Computed values

trigonal Hf2TaW3 in P-3m1, No. 164, (0001) face; r²SCAN; surface energy: 2.54 J/m2
WCoB3 in Cmcm, (150) surface, no spin; r²SCAN; surface energy: 1.66 J/m2
Sc2Hf3Pt3Cu2Sn5 in C2, (001) surface; r²SCAN (remark: may be polar); surface energy: 1.80 J/m2
Dy15AsO24 in P1, (111) surface; r²SCAN (remark: may be polar); surface energy: 1.07 J/m2
cubic Co2TaGa in Fm-3m, No. 225, (211) face; r²SCAN; surface energy: 2.89 J/m2
monoclinic TlIn18Sb5S36 in Pm, No. 6, (100) face; r²SCAN (remark: may be polar); surface energy: 0.24 J/m2
orthorhombic NaAgMoO4 in Imma, No. 74, (001) face; r²SCAN; surface energy: 0.35 J/m2
tetragonal La6Cu5Sb8 in I-4, No. 82, (110) face; GGA-PBEsol; surface energy: 1.02 J/m2
TaMo7Ge4Si12 in P4/mmm, (110) surface; r²SCAN; surface energy: 2.11 J/m2
monoclinic Hf3TiGe7TcF32 in Cm, No. 8, (001) face; r²SCAN+rVV10; surface energy: 0.16 J/m2
hexagonal Hf5Sb3 in P6_3/mcm, No. 193, (10-10) face; r²SCAN; surface energy: 1.13 J/m2
cubic Pb3Ru3O11 in Pn-3, No. 201, (110) face; r²SCAN; surface energy: 0.79 J/m2
cubic Cu3Mn2Ta2O12 in Pn-3, No. 201, (100) face; r²SCAN+U; surface energy: 1.31 J/m2
CoCuAl2 in Cmme, (111) surface, no spin; r²SCAN; surface energy: 1.99 J/m2
hexagonal LiFeIr3Al in P-6, No. 174, (11-21) face; r²SCAN; surface energy: 2.14 J/m2
tetragonal NiPtGe in P4/nmm, No. 129, (112) face, spin-paired calculation; r²SCAN; surface energy: 1.44 J/m2
cubic HfNi12Zn3 in Im-3m, No. 229, (100) face; r²SCAN; surface energy: 2.26 J/m2
Nowotny–Juza LiCdP, (110) face; r²SCAN+rVV10; surface energy: 0.80 J/m2
rhombohedral MgWN2 in R3m, No. 160, (0001) face; r²SCAN+rVV10 (remark: may be polar); surface energy: 2.94 J/m2
cubic CdZnIn4Se4S4 in F-43m, No. 216, (110) face; r²SCAN+rVV10 (remark: may be polar); surface energy: 0.65 J/m2
hexagonal Hf3TaWSi3N in P6_322, No. 182, (10-11) face; r²SCAN; surface energy: 2.39 J/m2
tetragonal B4AsP3 in I-42m, No. 121, (114) face; r²SCAN (remark: may be polar); surface energy: 2.25 J/m2
tetragonal Ba12PbZn12ZrS28 in I4/m, No. 87, (211) face; r²SCAN (remark: perhaps lowered by a distortion); surface energy: 0.55 J/m2
tetragonal CaGd3Y4N8 in I4/mmm, No. 139, (001) face; r²SCAN; surface energy: 1.03 J/m2
cubic BaTaO3 in Pm-3m, No. 221, (211) face; r²SCAN+rVV10; surface energy: 1.57 J/m2
NiRh2Pt2 in I4/mmm, (107) surface; r²SCAN; surface energy: 2.14 J/m2
Rb2Cu2TeS in P21/m, (201) surface; r²SCAN; surface energy: 0.18 J/m2
rhombohedral CuNiO2 in R-3m, No. 166, (01-12) face; r²SCAN; surface energy: 0.75 J/m2
WMoO6 in P21/c, (10-1) surface; r²SCAN+U (remark: perhaps lowered by a distortion); surface energy: 0.53 J/m2
cubic Hf3TaC4 in Pm-3m, No. 221, (100) face; r²SCAN; surface energy: 1.79 J/m2
cubic LiSc3Rh8Ga4 in Pm-3m, No. 221, (210) face; r²SCAN; surface energy: 1.99 J/m2
orthorhombic Ti5TaAlSnO in Pmn2_1, No. 31, (101) face; r²SCAN; surface energy: 1.74 J/m2